- amorphous GaZnO_x (Ga/Zn = 5/1), Zn atom (bonded to 4 O; 2.92 Å from the defect) at an O vacancy (charge +2; the missing O was bonded to 1 Ga and 2 Zn; nearest metals Ga at 2.3 Å, Zn at 2.9 Å, Ga at 2.9 Å, Zn at 2.9 Å and Ga at 3.3 Å): r²SCAN (remark: such values missed their lab check; a learned potential made the glass; the sign means little, as η is near 1) QCC C_Q for Zn-67 -23.3 MHz, ηQ 0.90
- wurtzite AlN with Zn on 8.33% of the cation sites and Zr on 8.33% of the cation sites, (0001) film at +3% biaxial strain, one quasi-random Al40Zn4Zr4N48 cell, single domain: r2SCAN+rVV10 (remark: not checked against measurements) elastic tensor component C11 315 GPa, elastic tensor component C12 108 GPa, elastic tensor component C13 112 GPa, elastic tensor component C33 240 GPa, elastic tensor component C44 117 GPa
- an O vacancy near the interface of amorphous Al2O3 on amorphous InGaZn4O7, 2.2 Å into the amorphous InGaZn4O7 from interface 1, total charge 0, reaction: the O vacancy + H2 → 2 H on its cations: r²SCAN (remark: one path at one site in one model; not checked against measurements) EFS relative to neutral site + H2(g) -0.39 eV
- CH2C(C)CCHCHC(C)CCHO adsorbed on the Ru (0001) facet: RPBE//rev-vdW-DF2 (remark: the same calculation in rev-vdW-DF2 missed its lab check) ΔEf (vs. CH4(g), H2O(g), H2(g)) 14.59 eV
- gaseous [(MgF2)2]⁻, doublet, rearranged, anion of: magnesium difluoride dimer: ωB97X-D3(BJ) lowest Hirshfeld spin population on a single F atom 0.00, maximum Hirshfeld spin population ρs(F) 0.02
- the reaction Ir(cod)(Cp)* + O* → Ir(Cp)* + cyclo[CH(O)CH2CH2CHCHCH2CH2CH]* on Ir(111), cod: 1,5-cyclooctadiene: rev-vdW-DF2 (remark: this method puts whole depositions too far uphill) energy change of the surface reaction, each species adsorbed on its own -1.86 eV
- elementary step SiHN(C(CH3)(NCH3))(CH3)* → SiN(C(CH3)(NCH3))(CH3)* + H* on NiSi(111) with mixed Ni/Si termination: harmonic transition-state theory on r2SCAN+rVV10//rev-vdW-DF2 (remark: the same calculation in rev-vdW-DF2 missed its lab check on barriers; the surface itself rearranges) common logarithm of the rate constant of the back reaction in s⁻¹ per site, at 300 °C and unit coverages 4.3
- the gas-phase dissociation GaHCl → GaCl + H: ωB97M-V//ωB97X-D3(BJ) (remark: not checked against measurements) BDE at 0 K 0.92 eV
- gas-phase reaction Hf(N(CH3)2)4 + SiH3NHSiH3 → Hf(N(SiH3)2)(N(CH3)2)3 + HN(CH3)2, second reactant: a molecular model of an imide bridge; surface modeled: silicon nitride: r2SCAN-D4//ωB97X-D3(BJ) (remark: not checked against measurements) enthalpy of activation at 298 K (singlet pathway, from separated reactants) -17.6 kJ/mol
- amorphous SiO2 with 4.1 OH per nm², carrying the product of O-H* + Ru(C6H6)(chd) → O-Ru(C6H6)(chd·H)*, reaction Ru(C6H6)(chd·H)* + H2 → RuH(C6H6)* + chd·H2, cell footprint 1.45 nm²: rev-vdW-DF2//r2SCAN+rVV10 (remark: not checked against measurements; one patch of a glass that a learned potential made; the precursor's own reaction is doubtful; the reference surface relaxed to a lower form; the slab has a lower form) reaction energy from the separated reactants to the adsorbed products 0.50 eV, net reaction energy with reactants and products at infinite separation 1.02 eV, energy required to desorb the gaseous product 0.51 eV
- the reaction SiClF3* → SiClF2* + F* on Si-terminated NbSi2(10-12): harmonic transition-state theory on RPBE//rev-vdW-DF2 common logarithm of the rate constant of the back reaction in s⁻¹ per site, at 300 °C and unit coverages 5.5, log10 of the reaction probability per gas-surface collision at 300 °C -13.0
- zinc-blende gallium antimonide (F-43m), carbon incorporated on the gallium sublattice (C_Ga), BTE-RTA, T = 300 K, q = +1, n_def = 1e20 cm⁻³, carrier-phonon scattering not included: r2SCAN + T-matrix and Boltzmann transport (remark: this method missed its lab check on dopants that give free carriers; the defect's scattering is probably a little low) phonon frequency f_50 at 50% of the accumulated κph 1.1 THz, phonon mean free path (MFP) at which cumulative κ reaches 50% of the total 630 nm